DFT results

orthorhombic Lu2Ni2Al (Immm) by PBEsol + Boltzmann transport (remark: the same calculation in r2SCAN missed its lab check) → phonon-limited electrical resistivity along a at 373 K 15.1 uOhm cm, phonon-limited electrical resistivity along b at 373 K 55.6 uOhm cm, electrical resistivity due to phonon scattering at 373 K, current along c 31.4 uOhm cm, directionally averaged electron-phonon resistivity at 373 K 25.9 uOhm cm
CaAg2 (Imma) by RPBE + Boltzmann transport (remark: the same calculation in r2SCAN missed its lab check) → phonon-limited electrical resistivity along a at 373 K 7.79 uOhm cm, phonon-limited electrical resistivity along b at 373 K 14.6 uOhm cm, electrical resistivity due to phonon scattering at 373 K, current along c 10.8 uOhm cm, directionally averaged electron-phonon resistivity at 373 K 10.3 uOhm cm
alpha-WB (I41/amd) by r2SCAN+SOC + Boltzmann transport (remark: the same calculation in r2SCAN missed its lab check) → phonon-limited electrical resistivity along a at 373 K 19.1 uOhm cm, electrical resistivity due to phonon scattering at 373 K, current along c 27.3 uOhm cm, directionally averaged electron-phonon resistivity at 373 K 21.3 uOhm cm